Relaxed structures from a DFT study of a neutral Cd atom on In's site in clean InP(001)-2×4 with mixed dimers

They can include metastable forms and reference structures, such as a clean host or a free molecule. Learned potentials proposed many of the starting structures, and made any amorphous part.

A slab (CdH24In81P82, net moment 1 μB), relaxed in r2SCAN+rVV10 with the first 56 atoms held:
188
Lattice="16.6476 0 0 0 16.6476 0 0 0 27.5" pbc="T T F"
H 0.994 0 6
H 3.168 0 6
H 7.33 0 6
H 9.317 0 6
H 11.492 0 6
H 15.654 0 6
H 3.168 4.162 6
H 5.155 4.162 6
H 7.33 4.162 6
H 11.492 4.162 6
H 13.479 4.162 6
H 15.654 4.162 6
H 0.994 8.324 6
H 3.168 8.324 6
H 7.33 8.324 6
H 9.317 8.324 6
H 11.492 8.324 6
H 15.654 8.324 6
H 3.168 12.486 6
H 5.155 12.486 6
H 7.33 12.486 6
H 11.492 12.486 6
H 13.479 12.486 6
H 15.654 12.486 6
P 2.081 0 6.929
P 6.243 0 6.929
P 10.405 0 6.929
P 14.567 0 6.929
P 2.081 4.162 6.929
P 6.243 4.162 6.929
P 10.405 4.162 6.929
P 14.567 4.162 6.929
P 2.081 8.324 6.929
P 6.243 8.324 6.929
P 10.405 8.324 6.929
P 14.567 8.324 6.929
P 2.081 12.486 6.929
P 6.243 12.486 6.929
P 10.405 12.486 6.929
P 14.567 12.486 6.929
In 2.081 2.081 8.4
In 6.243 2.081 8.4
In 10.405 2.081 8.4
In 14.567 2.081 8.4
In 2.081 6.243 8.4
In 6.243 6.243 8.4
In 10.405 6.243 8.4
In 14.567 6.243 8.4
In 2.081 10.405 8.4
In 6.243 10.405 8.4
In 10.405 10.405 8.4
In 14.567 10.405 8.4
In 2.081 14.567 8.4
In 6.243 14.567 8.4
In 10.405 14.567 8.4
In 14.567 14.567 8.4
P 4.173 2.047 9.875
P 12.516 2.048 9.876
P 0.021 2.108 9.873
P 8.344 2.113 9.87
P 0.021 6.216 9.869
P 8.344 6.212 9.869
P 4.175 6.277 9.877
P 12.513 6.277 9.878
P 0.021 10.427 9.874
P 4.173 10.369 9.874
P 8.344 10.435 9.869
P 12.516 10.37 9.875
P 0.02 14.538 9.871
P 8.344 14.537 9.867
P 4.174 14.602 9.874
P 12.515 14.602 9.875
In 0.045 -0.002 11.319
In 8.369 -0.001 11.311
In 4.189 4.161 11.317
In 12.55 4.162 11.318
In 0.045 8.318 11.324
In 8.369 8.322 11.312
In 4.182 12.485 11.308
In 12.557 12.485 11.31
In 4.226 0.001 11.39
In 12.609 0.001 11.389
In 0.095 4.165 11.365
In 8.418 4.164 11.376
In 4.229 8.325 11.391
In 12.607 8.325 11.39
In 0.094 12.483 11.365
In 8.419 12.488 11.368
P 6.311 0.002 12.817
P 10.474 0.003 12.772
P 6.283 4.157 12.772
P 10.503 4.158 12.818
P 14.648 4.17 12.809
P 2.112 8.311 12.838
P 6.313 8.33 12.824
P 10.473 8.331 12.778
P 6.28 12.486 12.762
P 10.506 12.487 12.808
P 14.646 12.488 12.809
P 2.108 16.643 12.834
P 2.14 4.169 12.852
P 14.674 8.313 12.881
P 2.141 12.487 12.852
P 14.677 16.644 12.877
In 6.288 14.551 14.248
In 10.491 14.579 14.249
In 2.097 2.084 14.312
In 6.341 2.093 14.273
In 10.439 2.067 14.272
In 14.682 2.111 14.312
In 2.103 6.237 14.343
In 6.314 6.226 14.259
In 14.678 6.213 14.342
In 10.467 6.254 14.258
In 2.102 10.399 14.309
In 6.317 10.429 14.258
In 10.462 10.403 14.259
In 14.678 10.426 14.309
In 14.682 14.541 14.329
In 2.097 14.565 14.329
P 4.217 2.106 15.708
P 8.391 2.104 15.733
P 12.563 2.105 15.708
P 8.391 6.212 15.676
P 12.559 6.207 15.75
P 4.219 10.418 15.724
P 12.561 10.418 15.723
P 8.39 10.465 15.731
P 8.39 14.549 15.67
P 4.21 14.553 15.738
P 12.57 14.554 15.738
P 4.222 6.205 15.751
P 0.066 2.096 15.877
P 0.066 6.226 15.917
P 0.067 10.417 15.871
P 0.066 14.549 15.903
In 4.193 0.027 17.145
In 12.6 0.028 17.147
In 4.194 8.319 17.145
In 8.388 8.298 17.056
In 12.6 8.32 17.145
In 8.387 16.64 17.105
In 12.532 4.13 17.247
Cd 8.395 4.188 17.192
In 4.236 12.476 17.218
In 8.394 12.547 17.215
In 12.533 12.477 17.216
In 4.236 4.128 17.25
In 0.064 0.011 17.378
In 0.07 4.142 17.436
In 0.064 8.341 17.377
In 0.07 12.467 17.418
P 10.454 8.298 18.547
P 6.332 8.297 18.556
P 6.298 16.585 18.562
P 10.485 16.586 18.553
P 6.351 4.163 18.708
P 10.428 4.163 18.716
P 6.337 12.566 18.707
P 10.442 12.565 18.714
P 2.2 0.069 18.837
P 14.584 0.067 18.847
P 2.203 4.078 18.913
P 14.573 4.079 18.902
P 2.204 8.402 18.851
P 14.581 8.401 18.861
P 2.214 12.432 18.889
P 14.564 12.432 18.879
In 13.613 6.249 19.827
In 3.165 6.253 19.826
In 3.226 14.597 19.823
In 13.555 14.592 19.823
In 6.503 2.011 20.048
In 10.282 2.007 20.048
In 3.463 10.408 20.018
In 6.467 10.395 20.035
In 10.316 10.39 20.035
In 13.319 10.41 20.017
In 3.463 2.038 20.085
In 13.319 2.041 20.082
In 6.006 6.235 20.138
In 10.772 6.24 20.138
In 6.036 14.621 20.312
In 10.746 14.626 20.309
In 8.391 7.566 21.203
In 8.39 15.762 21.361
P 8.392 1.645 21.729
P 8.391 10.06 21.696

A slab (CdH24In81P82, net moment 1 μB), relaxed in r2SCAN+rVV10 with the first 56 atoms held:
188
Lattice="16.6476 0 0 0 16.6476 0 0 0 27.5" pbc="T T F"
H 0.994 0 6
H 3.168 0 6
H 7.33 0 6
H 9.317 0 6
H 11.492 0 6
H 15.654 0 6
H 3.168 4.162 6
H 5.155 4.162 6
H 7.33 4.162 6
H 11.492 4.162 6
H 13.479 4.162 6
H 15.654 4.162 6
H 0.994 8.324 6
H 3.168 8.324 6
H 7.33 8.324 6
H 9.317 8.324 6
H 11.492 8.324 6
H 15.654 8.324 6
H 3.168 12.486 6
H 5.155 12.486 6
H 7.33 12.486 6
H 11.492 12.486 6
H 13.479 12.486 6
H 15.654 12.486 6
P 2.081 0 6.929
P 6.243 0 6.929
P 10.405 0 6.929
P 14.567 0 6.929
P 2.081 4.162 6.929
P 6.243 4.162 6.929
P 10.405 4.162 6.929
P 14.567 4.162 6.929
P 2.081 8.324 6.929
P 6.243 8.324 6.929
P 10.405 8.324 6.929
P 14.567 8.324 6.929
P 2.081 12.486 6.929
P 6.243 12.486 6.929
P 10.405 12.486 6.929
P 14.567 12.486 6.929
In 2.081 2.081 8.4
In 6.243 2.081 8.4
In 10.405 2.081 8.4
In 14.567 2.081 8.4
In 2.081 6.243 8.4
In 6.243 6.243 8.4
In 10.405 6.243 8.4
In 14.567 6.243 8.4
In 2.081 10.405 8.4
In 6.243 10.405 8.4
In 10.405 10.405 8.4
In 14.567 10.405 8.4
In 2.081 14.567 8.4
In 6.243 14.567 8.4
In 10.405 14.567 8.4
In 14.567 14.567 8.4
P 4.173 2.047 9.875
P 12.515 2.049 9.877
P 0.02 2.109 9.87
P 8.344 2.114 9.868
P 0.021 6.22 9.869
P 8.344 6.218 9.868
P 4.176 6.281 9.878
P 12.513 6.282 9.878
P 0.021 10.425 9.872
P 4.173 10.366 9.876
P 8.344 10.432 9.87
P 12.515 10.37 9.876
P 0.02 14.533 9.868
P 8.344 14.533 9.866
P 4.175 14.598 9.876
P 12.514 14.601 9.876
In 4.179 4.164 11.313
In 12.559 4.166 11.312
In 0.059 8.321 11.331
In 8.356 8.324 11.319
In 4.179 12.481 11.315
In 12.561 12.484 11.313
In 0.045 16.642 11.309
In 8.369 16.645 11.301
In 4.226 -0.001 11.388
In 12.609 0.001 11.388
In 0.097 4.167 11.36
In 8.411 4.169 11.368
In 4.227 8.325 11.404
In 12.609 8.328 11.395
In 0.102 12.479 11.365
In 8.412 12.484 11.37
P 6.318 0 12.813
P 10.469 0.004 12.772
P 6.28 4.169 12.765
P 10.502 4.163 12.804
P 14.651 4.174 12.807
P 6.312 8.331 12.842
P 10.467 8.335 12.779
P 6.279 12.474 12.765
P 10.504 12.486 12.803
P 14.654 12.488 12.807
P 2.103 16.636 12.825
P 2.135 4.173 12.852
P 2.114 8.314 12.854
P 14.68 8.319 12.878
P 2.14 12.473 12.86
P 14.679 16.639 12.871
In 6.308 2.101 14.244
In 10.485 6.254 14.243
In 6.283 14.543 14.241
In 10.494 14.575 14.246
In 2.09 2.079 14.293
In 10.464 2.076 14.251
In 14.69 2.107 14.295
In 6.242 6.226 14.275
In 14.697 6.221 14.337
In 2.141 10.396 14.349
In 6.274 10.429 14.293
In 10.459 10.408 14.264
In 14.7 10.429 14.313
In 14.693 14.538 14.328
In 2.094 14.558 14.323
In 2.127 6.236 14.362
P 4.208 2.076 15.691
P 8.386 2.105 15.71
P 12.571 2.098 15.697
P 8.381 6.238 15.656
P 12.567 6.224 15.732
P 12.57 10.431 15.705
P 8.383 10.461 15.726
P 4.208 14.549 15.726
P 12.575 14.547 15.731
P 8.389 14.553 15.659
P 4.208 6.238 15.793
P 4.224 10.385 15.783
P 0.063 2.094 15.869
P 0.071 6.239 15.925
P 0.075 10.408 15.886
P 0.069 14.549 15.911
In 4.192 0.006 17.131
In 12.602 0.015 17.134
In 8.386 8.322 17.098
In 12.606 8.342 17.13
In 8.385 16.626 17.114
In 4.218 4.128 17.177
In 12.535 4.142 17.203
In 8.386 4.203 17.161
In 4.236 12.468 17.2
In 8.391 12.546 17.213
In 12.535 12.474 17.219
Cd 4.103 8.317 17.254
In 0.067 0.017 17.377
In 0.061 4.145 17.419
In 0.063 8.343 17.417
In 0.079 12.461 17.427
P 10.479 8.312 18.53
P 6.296 16.581 18.548
P 10.486 16.583 18.537
P 6.356 8.308 18.591
P 6.345 4.156 18.664
P 10.418 4.171 18.677
P 6.336 12.573 18.698
P 10.441 12.563 18.712
P 2.209 0.057 18.839
P 14.578 0.063 18.848
P 2.212 4.07 18.876
P 14.547 4.096 18.885
P 14.55 8.394 18.865
P 2.225 12.427 18.887
P 14.564 12.43 18.882
P 2.091 8.411 19.003
In 3.128 6.27 19.774
In 13.54 6.255 19.814
In 3.236 14.576 19.824
In 13.544 14.583 19.828
In 3.473 2.046 20.013
In 6.481 1.998 20.042
In 10.296 1.997 20.038
In 13.303 2.051 20.014
In 3.461 10.375 20.004
In 6.459 10.413 20.048
In 10.31 10.389 20.046
In 13.307 10.409 20.021
In 5.952 6.249 20.104
In 10.7 6.268 20.155
In 6.043 14.617 20.304
In 10.734 14.625 20.304
In 8.342 7.588 21.152
In 8.384 15.772 21.356
P 8.391 1.663 21.709
P 8.387 10.074 21.71

A slab (CdH24In81P82, net moment 1 μB), relaxed in r2SCAN+rVV10 with the first 56 atoms held:
188
Lattice="16.6476 0 0 0 16.6476 0 0 0 27.5" pbc="T T F"
H 0.994 0 6
H 3.168 0 6
H 7.33 0 6
H 9.317 0 6
H 11.492 0 6
H 15.654 0 6
H 3.168 4.162 6
H 5.155 4.162 6
H 7.33 4.162 6
H 11.492 4.162 6
H 13.479 4.162 6
H 15.654 4.162 6
H 0.994 8.324 6
H 3.168 8.324 6
H 7.33 8.324 6
H 9.317 8.324 6
H 11.492 8.324 6
H 15.654 8.324 6
H 3.168 12.486 6
H 5.155 12.486 6
H 7.33 12.486 6
H 11.492 12.486 6
H 13.479 12.486 6
H 15.654 12.486 6
P 2.081 0 6.929
P 6.243 0 6.929
P 10.405 0 6.929
P 14.567 0 6.929
P 2.081 4.162 6.929
P 6.243 4.162 6.929
P 10.405 4.162 6.929
P 14.567 4.162 6.929
P 2.081 8.324 6.929
P 6.243 8.324 6.929
P 10.405 8.324 6.929
P 14.567 8.324 6.929
P 2.081 12.486 6.929
P 6.243 12.486 6.929
P 10.405 12.486 6.929
P 14.567 12.486 6.929
In 2.081 2.081 8.4
In 6.243 2.081 8.4
In 10.405 2.081 8.4
In 14.567 2.081 8.4
In 2.081 6.243 8.4
In 6.243 6.243 8.4
In 10.405 6.243 8.4
In 14.567 6.243 8.4
In 2.081 10.405 8.4
In 6.243 10.405 8.4
In 10.405 10.405 8.4
In 14.567 10.405 8.4
In 2.081 14.567 8.4
In 6.243 14.567 8.4
In 10.405 14.567 8.4
In 14.567 14.567 8.4
P 4.173 2.047 9.876
P 12.515 2.047 9.876
P 0.02 2.11 9.872
P 8.344 2.114 9.869
P 0.02 6.214 9.869
P 8.344 6.211 9.868
P 4.176 6.277 9.877
P 12.513 6.278 9.878
P 0.02 10.428 9.871
P 4.174 10.367 9.875
P 8.345 10.433 9.869
P 12.515 10.368 9.877
P 0.02 14.538 9.867
P 8.345 14.539 9.866
P 4.175 14.604 9.875
P 12.514 14.603 9.877
In 8.363 0.002 11.309
In 4.179 4.161 11.32
In 12.559 4.161 11.313
In 0.048 8.319 11.319
In 8.363 8.32 11.31
In 4.179 12.485 11.306
In 12.562 12.486 11.31
In 0.048 16.646 11.315
In 4.227 0.002 11.396
In 12.61 0.002 11.393
In 0.104 4.164 11.369
In 8.405 4.164 11.376
In 4.228 8.323 11.397
In 12.608 8.323 11.394
In 0.098 12.484 11.361
In 8.421 12.488 11.363
P 6.316 0.011 12.825
P 10.468 0.004 12.774
P 6.276 4.158 12.775
P 10.502 4.157 12.805
P 14.651 4.168 12.808
P 2.106 8.312 12.835
P 6.317 8.322 12.83
P 10.467 8.328 12.78
P 6.284 12.487 12.753
P 10.508 12.487 12.803
P 14.652 12.489 12.808
P 2.104 16.643 12.832
P 2.139 4.168 12.863
P 14.678 8.311 12.88
P 2.139 12.488 12.851
P 14.681 16.642 12.875
In 10.482 6.246 14.245
In 6.312 10.432 14.249
In 6.285 14.55 14.241
In 10.494 14.576 14.247
In 2.125 2.077 14.326
In 6.267 2.102 14.287
In 10.455 2.073 14.259
In 14.698 2.108 14.309
In 6.24 6.22 14.272
In 14.695 6.21 14.34
In 2.103 10.398 14.306
In 10.468 10.405 14.255
In 14.692 10.426 14.306
In 14.695 14.541 14.33
In 2.098 14.567 14.327
In 2.123 6.244 14.355
P 4.201 2.124 15.75
P 8.379 2.105 15.717
P 12.568 2.093 15.696
P 8.378 6.215 15.658
P 12.564 6.216 15.736
P 4.222 10.434 15.715
P 12.57 10.422 15.711
P 8.39 10.461 15.718
P 4.213 14.543 15.731
P 12.577 14.547 15.731
P 8.39 14.557 15.661
P 4.202 6.193 15.784
P 0.073 2.099 15.88
P 0.072 6.217 15.924
P 0.071 10.411 15.877
P 0.071 14.554 15.913
In 4.202 0.024 17.119
In 12.604 0.015 17.139
In 4.194 8.323 17.109
In 8.389 8.311 17.068
In 12.606 8.331 17.134
In 8.382 16.63 17.124
In 12.527 4.13 17.208
In 8.37 4.189 17.192
In 4.239 12.48 17.215
In 8.394 12.548 17.205
In 12.539 12.474 17.214
Cd 4.154 4.136 17.31
In 0.079 0.023 17.387
In 0.074 8.331 17.384
In 0.078 12.465 17.42
In 0.078 4.135 17.454
P 6.33 8.306 18.543
P 10.465 8.296 18.529
P 10.489 16.578 18.542
P 6.299 16.582 18.56
P 6.366 4.147 18.711
P 10.42 4.154 18.69
P 6.343 12.562 18.7
P 10.442 12.558 18.704
P 2.222 0.069 18.838
P 2.222 8.39 18.841
P 14.582 0.06 18.851
P 14.537 4.076 18.881
P 14.575 8.39 18.862
P 2.221 12.433 18.891
P 14.567 12.427 18.88
P 2.107 4.07 19.037
In 3.167 6.214 19.785
In 13.572 6.243 19.802
In 3.238 14.599 19.823
In 13.545 14.582 19.828
In 13.3 2.038 20.025
In 3.477 2.083 20.009
In 3.466 10.395 19.998
In 6.455 10.395 20.035
In 10.31 10.383 20.028
In 13.313 10.404 20.013
In 6.486 1.998 20.07
In 10.299 1.982 20.063
In 6.006 6.236 20.1
In 10.734 6.25 20.147
In 6.045 14.614 20.303
In 10.734 14.616 20.302
In 8.394 7.568 21.207
In 8.387 15.755 21.366
P 8.401 1.634 21.739
P 8.384 10.063 21.692

A slab (CdH24In81P82, net moment 1 μB), relaxed in r2SCAN+rVV10 with the first 56 atoms held:
188
Lattice="16.6476 0 0 0 16.6476 0 0 0 27.5" pbc="T T F"
H 0.994 0 6
H 3.168 0 6
H 7.33 0 6
H 9.317 0 6
H 11.492 0 6
H 15.654 0 6
H 3.168 4.162 6
H 5.155 4.162 6
H 7.33 4.162 6
H 11.492 4.162 6
H 13.479 4.162 6
H 15.654 4.162 6
H 0.994 8.324 6
H 3.168 8.324 6
H 7.33 8.324 6
H 9.317 8.324 6
H 11.492 8.324 6
H 15.654 8.324 6
H 3.168 12.486 6
H 5.155 12.486 6
H 7.33 12.486 6
H 11.492 12.486 6
H 13.479 12.486 6
H 15.654 12.486 6
P 2.081 0 6.929
P 6.243 0 6.929
P 10.405 0 6.929
P 14.567 0 6.929
P 2.081 4.162 6.929
P 6.243 4.162 6.929
P 10.405 4.162 6.929
P 14.567 4.162 6.929
P 2.081 8.324 6.929
P 6.243 8.324 6.929
P 10.405 8.324 6.929
P 14.567 8.324 6.929
P 2.081 12.486 6.929
P 6.243 12.486 6.929
P 10.405 12.486 6.929
P 14.567 12.486 6.929
In 2.081 2.081 8.4
In 6.243 2.081 8.4
In 10.405 2.081 8.4
In 14.567 2.081 8.4
In 2.081 6.243 8.4
In 6.243 6.243 8.4
In 10.405 6.243 8.4
In 14.567 6.243 8.4
In 2.081 10.405 8.4
In 6.243 10.405 8.4
In 10.405 10.405 8.4
In 14.567 10.405 8.4
In 2.081 14.567 8.4
In 6.243 14.567 8.4
In 10.405 14.567 8.4
In 14.567 14.567 8.4
P 4.174 2.044 9.874
P 12.514 2.046 9.875
P 0.021 2.108 9.872
P 8.344 2.113 9.871
P 0.02 6.219 9.87
P 8.344 6.215 9.868
P 4.176 6.282 9.876
P 12.513 6.282 9.878
P 0.021 10.426 9.873
P 4.174 10.367 9.875
P 8.344 10.435 9.87
P 12.515 10.368 9.876
P 0.02 14.535 9.869
P 8.344 14.534 9.868
P 4.175 14.602 9.874
P 12.513 14.602 9.875
In 4.177 4.162 11.307
In 12.561 4.163 11.308
In 0.045 8.32 11.331
In 8.369 8.324 11.312
In 4.176 12.485 11.308
In 12.562 12.486 11.309
In 0.045 16.643 11.315
In 8.369 16.645 11.308
In 4.222 -0.001 11.391
In 12.613 0 11.389
In 0.094 4.166 11.363
In 8.419 4.167 11.371
In 4.217 8.326 11.4
In 12.618 8.326 11.399
In 0.094 12.481 11.366
In 8.419 12.485 11.372
P 6.313 0 12.819
P 10.473 0.001 12.773
P 2.141 4.17 12.849
P 6.278 4.164 12.761
P 10.508 4.164 12.808
P 14.646 4.171 12.805
P 2.107 8.314 12.849
P 6.314 8.333 12.825
P 10.471 8.334 12.78
P 6.277 12.482 12.76
P 10.509 12.483 12.806
P 14.645 12.486 12.807
P 2.105 16.636 12.835
P 14.678 8.316 12.891
P 2.142 12.485 12.85
P 14.68 16.638 12.878
In 6.274 6.228 14.248
In 10.505 6.256 14.248
In 6.279 14.544 14.247
In 10.5 14.572 14.248
In 2.084 2.083 14.3
In 6.304 2.101 14.25
In 10.474 2.074 14.251
In 14.693 2.109 14.3
In 2.068 10.407 14.33
In 6.302 10.43 14.267
In 10.476 10.404 14.268
In 14.711 10.434 14.328
In 14.695 14.533 14.332
In 2.084 14.556 14.333
In 2.063 6.233 14.353
In 14.716 6.209 14.351
P 4.205 2.097 15.704
P 8.389 2.099 15.703
P 12.574 2.097 15.705
P 4.204 6.229 15.748
P 8.39 6.235 15.653
P 12.577 6.231 15.747
P 4.207 10.412 15.726
P 12.573 10.413 15.724
P 8.389 10.465 15.719
P 4.203 14.538 15.737
P 12.577 14.539 15.737
P 8.39 14.553 15.655
P 0.065 2.088 15.881
P 0.065 6.241 15.932
P 0.065 10.403 15.89
P 0.066 14.549 15.925
In 4.189 0.009 17.134
In 12.603 0.009 17.136
In 8.388 8.325 17.083
In 8.387 16.624 17.111
In 4.228 4.143 17.211
In 12.54 4.145 17.208
In 8.394 4.194 17.151
In 4.178 8.333 17.178
In 12.618 8.334 17.177
In 4.235 12.463 17.229
In 8.394 12.548 17.21
In 12.535 12.463 17.227
In 0.063 0.014 17.384
In 0.069 4.162 17.4
Cd 0.064 8.341 17.418
In 0.07 12.436 17.412
P 6.298 16.579 18.545
P 10.485 16.58 18.535
P 6.339 8.307 18.563
P 10.449 8.308 18.551
P 6.366 4.162 18.669
P 10.413 4.162 18.676
P 6.346 12.559 18.702
P 10.433 12.558 18.71
P 2.208 0.057 18.847
P 14.576 0.055 18.856
P 2.221 4.092 18.9
P 14.555 4.094 18.891
P 2.22 8.406 18.902
P 14.566 8.403 18.912
P 2.219 12.41 18.906
P 14.559 12.409 18.897
In 3.196 6.269 19.812
In 13.578 6.267 19.816
In 3.235 14.572 19.827
In 13.545 14.567 19.828
In 3.478 2.047 20.014
In 6.484 1.995 20.042
In 10.305 1.99 20.043
In 13.305 2.051 20.01
In 3.489 10.378 20.03
In 13.295 10.378 20.028
In 6.029 6.242 20.146
In 10.744 6.249 20.145
In 6.447 10.404 20.074
In 10.339 10.397 20.074
In 6.044 14.614 20.3
In 10.735 14.619 20.296
In 8.388 7.588 21.195
In 8.39 15.767 21.352
P 8.393 1.658 21.709
P 8.391 10.07 21.715

A slab (CdH24In81P82, net moment 0.3 μB), relaxed in r2SCAN+rVV10 with the first 56 atoms held:
188
Lattice="16.6476 0 0 0 16.6476 0 0 0 27.5" pbc="T T F"
H 0.994 0 6
H 3.168 0 6
H 7.33 0 6
H 9.317 0 6
H 11.492 0 6
H 15.654 0 6
H 3.168 4.162 6
H 5.155 4.162 6
H 7.33 4.162 6
H 11.492 4.162 6
H 13.479 4.162 6
H 15.654 4.162 6
H 0.994 8.324 6
H 3.168 8.324 6
H 7.33 8.324 6
H 9.317 8.324 6
H 11.492 8.324 6
H 15.654 8.324 6
H 3.168 12.486 6
H 5.155 12.486 6
H 7.33 12.486 6
H 11.492 12.486 6
H 13.479 12.486 6
H 15.654 12.486 6
P 2.081 0 6.929
P 6.243 0 6.929
P 10.405 0 6.929
P 14.567 0 6.929
P 2.081 4.162 6.929
P 6.243 4.162 6.929
P 10.405 4.162 6.929
P 14.567 4.162 6.929
P 2.081 8.324 6.929
P 6.243 8.324 6.929
P 10.405 8.324 6.929
P 14.567 8.324 6.929
P 2.081 12.486 6.929
P 6.243 12.486 6.929
P 10.405 12.486 6.929
P 14.567 12.486 6.929
In 2.081 2.081 8.4
In 6.243 2.081 8.4
In 10.405 2.081 8.4
In 14.567 2.081 8.4
In 2.081 6.243 8.4
In 6.243 6.243 8.4
In 10.405 6.243 8.4
In 14.567 6.243 8.4
In 2.081 10.405 8.4
In 6.243 10.405 8.4
In 10.405 10.405 8.4
In 14.567 10.405 8.4
In 2.081 14.567 8.4
In 6.243 14.567 8.4
In 10.405 14.567 8.4
In 14.567 14.567 8.4
P 4.171 2.047 9.871
P 12.515 2.048 9.877
P 0.02 2.104 9.869
P 8.347 2.107 9.862
P 0.02 6.217 9.866
P 8.345 6.215 9.867
P 4.175 6.274 9.878
P 12.513 6.276 9.877
P 0.02 10.422 9.869
P 4.171 10.369 9.871
P 8.346 10.433 9.861
P 12.515 10.368 9.877
P 0.02 14.539 9.867
P 8.344 14.538 9.867
P 4.174 14.599 9.876
P 12.512 14.601 9.878
In 8.358 0.001 11.308
In 4.206 4.158 11.327
In 12.544 4.162 11.318
In 0.05 8.317 11.326
In 8.336 8.326 11.32
In 4.182 12.48 11.311
In 12.548 12.482 11.314
In 0.043 16.644 11.319
In 4.228 0.004 11.39
In 12.596 0.002 11.393
In 0.097 4.163 11.36
In 8.384 4.16 11.372
In 4.251 8.325 11.403
In 12.591 8.322 11.398
In 0.09 12.482 11.356
In 8.407 12.483 11.361
P 6.313 0 12.83
P 10.457 0.006 12.782
P 2.139 4.172 12.846
P 6.283 4.162 12.769
P 10.487 4.164 12.802
P 14.647 4.166 12.798
P 2.113 8.302 12.834
P 6.318 8.319 12.834
P 10.453 8.32 12.781
P 2.132 12.482 12.845
P 6.279 12.487 12.766
P 10.491 12.478 12.806
P 14.645 12.487 12.8
P 2.106 16.639 12.832
P 14.672 8.312 12.87
P 14.671 16.639 12.872
In 6.306 2.123 14.243
In 6.304 10.408 14.239
In 6.279 14.545 14.248
In 10.479 14.57 14.245
In 2.093 2.088 14.302
In 10.442 2.086 14.262
In 14.679 2.108 14.3
Cd 6.258 6.218 14.262
In 10.465 6.245 14.271
In 14.681 6.21 14.327
In 2.093 10.391 14.302
In 10.443 10.391 14.263
In 14.679 10.424 14.3
In 14.68 14.535 14.324
In 2.088 14.558 14.323
In 2.097 6.234 14.359
P 4.206 2.106 15.708
P 8.374 2.123 15.741
P 12.558 2.098 15.696
P 8.379 6.221 15.67
P 12.568 6.212 15.724
P 4.207 10.414 15.708
P 8.371 10.439 15.739
P 12.559 10.422 15.696
P 4.2 14.538 15.732
P 8.381 14.547 15.675
P 12.562 14.538 15.726
P 4.193 6.214 15.752
P 0.058 2.09 15.868
P 0.047 6.222 15.914
P 0.058 10.407 15.867
P 0.06 14.545 15.903
In 4.182 0.016 17.123
In 12.59 0.012 17.123
In 4.154 8.316 17.131
In 8.377 8.284 17.107
In 12.587 8.332 17.118
In 8.375 16.633 17.118
In 12.515 4.139 17.208
In 4.204 4.157 17.219
In 8.387 4.232 17.209
In 4.227 12.457 17.211
In 8.38 12.528 17.216
In 12.519 12.462 17.211
In 0.058 0.012 17.372
In 0.062 4.137 17.425
In 0.055 8.332 17.382
In 0.063 12.458 17.414
P 6.278 8.248 18.54
P 10.485 8.255 18.538
P 6.281 16.57 18.548
P 10.483 16.572 18.537
P 6.323 4.202 18.705
P 10.436 4.198 18.725
P 6.323 12.531 18.709
P 10.431 12.531 18.717
P 14.566 0.049 18.833
P 2.198 0.055 18.83
P 14.556 8.377 18.837
P 2.189 4.085 18.911
P 14.541 4.091 18.869
P 2.179 8.385 18.862
P 2.207 12.417 18.881
P 14.55 12.421 18.866
In 3.21 6.25 19.822
In 13.527 6.247 19.811
In 3.222 14.576 19.81
In 13.531 14.572 19.817
In 6.468 2.012 20.016
In 10.293 1.999 20.025
In 13.31 2.049 19.999
In 3.451 2.053 20.012
In 6.462 10.331 20.012
In 10.292 10.329 20.019
In 3.447 10.376 20.011
In 13.309 10.382 19.996
In 6.024 6.269 20.28
In 10.708 6.28 20.293
In 6.03 14.596 20.3
In 10.719 14.605 20.298
In 8.359 7.442 21.329
In 8.371 15.761 21.339
P 8.378 1.648 21.681
P 8.374 9.978 21.675
